Computed values

Calculations on a brookite titanium dioxide(010) slab (space group Pbca) (thickness t = 4.6 Å) with DFT-PBEsol yield a CBM depth below vacuum of 4.72 eV. Experiment gives TiO2 (rutile, P42/mnm) an electron affinity of 3.9 eV (approximate).

With DFT-PBEsol, we obtain for MgAs$_2$O$_6$ (space group C2/m) a K$_0$ of 53 GPa.

With DFT-PBE, we obtain for the (11-20) surface of Li3ZnSn (space group R3m) (9.1 Å film) an E$_{vac}$ − E$_F$ of 3.59 eV.

Calculations on a neutral W-on-S antisite defect in a sheet of tungsten disulfide (WS$_2$) (calculated in a cell of 36 atoms) with DFT-PBE yield a total magnetization of the cell of 2 μB and a maximum site-projected spin moment of 1.787 μB.

Calculations on a neutral S self-interstitial in stannite-type CZTS (calculated in a cell of 32 atoms) with DFT-PBEsol yield a largest host-atom relaxation distance of 0.801 Å.

Calculations on CoCu (space group C2/m) with MEAM (force field) yield an arithmetic mean of the Voigt and Reuss shear moduli of 67.22 GPa and a VRH-averaged elastic modulus E of 178.2 GPa.

Calculations on a cubic aluminum nitride(110) slab (space group F$\bar{4}$3m) (thickness t = 7.7 Å) with DFT (r2SCAN) yield a CBM depth below vacuum of 2.79 eV. In experiments on AlN (phase not stated), the electron affinity is 1.9 eV (clean surface, approximate).

With MS2, we obtain for a RuCuAl(110) slab (space group F$\bar{4}$3m) (thickness t = 9.9 Å) an E$_{vac}$ − E$_F$ of 3.81 eV.